Simulation summary

formula & case & method & remark & energy of the transition state less that on the clean surface, both relative to the gas [eV] \\
\hline
reaction SiH$_{3}$CH$_{3}$* → CH$_{3}$* + SiH$_{3}$* on Ni/Si-terminated NiSi(111) precovered with 1.9 acac per nm² & 1.54 nm² cell, acac: acetylacetonate & rev-vdW-DF2 & this method missed its lab check on clean surfaces' barriers; the clean surface was searched harder than the layer; only an estimate, as no saddle converged; the clean surface's cell may differ in width; it binds differently on the clean surface & 0.22 \\
the reaction SiH2I2* → SiHI2* + H* on Ni-terminated δ-Ni2Si(100) (axes b < a < c) precovered with 22.9 Ni per nm² & 1.05 nm² cell & r2SCAN+rVV10//rev-vdW-DF2 & the same calculation in rev-vdW-DF2 missed its lab check on clean surfaces' barriers; may include the slab's own magnetism; the saddle is mainly another motion than the bond's breaking; it binds differently on the clean surface; further bonds break past the saddle & 1.24 \\
the reaction NH3* → NH2* + H* on Ru(0001) precovered with 1.9 Me-amd per nm² & 1.59 nm² cell, Me-amd: N,N'-dimethylacetamidinate & optB88-vdW//rev-vdW-DF2 & the same calculation in rev-vdW-DF2 missed its lab check on clean surfaces' barriers; the clean surface's cell may differ in width & 0.15 \\
the reaction Rh(C2H4)2(Cp)* + O* → Rh(cyclo[CCHCHCHCH])(C2H4)2* + OH* on Rh(211) precovered with 7.9 O per nm² & 1.78 nm² cell & optB88-vdW//rev-vdW-DF2 & the same calculation in rev-vdW-DF2 missed its lab check on clean surfaces' barriers; the layer rearranges into a higher form than its reference, and a lower one may exist; the clean surface's cell may differ in width & 2.51 \\
the reaction WF6* → WF5* + F* on Si-terminated tetragonal WSi2(112) precovered with 18.5 W per nm² & 1.24 nm² cell & rev-vdW-DF2 & this method missed its lab check on clean surfaces' barriers; the layer is metastable; only an estimate, as no saddle converged; it binds differently on the clean surface; the clean surface's value is doubtful & -3.68 \\
the reaction Mo(CH2CHCH2)4* + H* → Mo(CH2CHCH2)3* + CH3CHCH2* on Mo(110) precovered with 11.4 H per nm² & 1.75 nm² cell & r2SCAN+rVV10//rev-vdW-DF2 & the same calculation in rev-vdW-DF2 missed its lab check on clean surfaces' barriers; the barrier may be too high, as the path starts above the reactants' lowest state; an earlier saddle may be higher; the clean surface's cell may differ in width; the clean surface's value is doubtful & 1.73 \\
cleavage of SiH$_{2}$I$_{2}$* into SiH$_{2}$I* and I* on CsCl-structured RuSi(110) with Ru/Si termination and 12.3 preadsorbed F per nm² & 0.97 nm² cell & rev-vdW-DF2 & this method missed its lab check on clean surfaces' barriers; the layer has a lower arrangement that the search missed; the surface itself rearranges; counts from the reactant's rearranged layer; the top may be too high, as its layer is in a higher form than the reactant's; may include a further rebuilding of the surface; only an estimate, as no saddle converged; it binds differently on the clean surface; the clean surface's value is doubtful; further bonds break past the saddle & 2.62 \\
reaction TiCpCl3* → Ti(cyclo[CCHCHCHCH])Cl3* + H* on Al-terminated γ-TiAl(110) precovered with 7.3 Cl per nm² & 1.37 nm² cell & RPBE//rev-vdW-DF2 & the surface itself rearranges; counts from the reactant's rearranged layer; the top may be too high, as its layer is in a higher form than the reactant's; the search may have missed a lower arrangement of the layer; may include a further rebuilding of the surface; the layer is metastable & 0.99 \\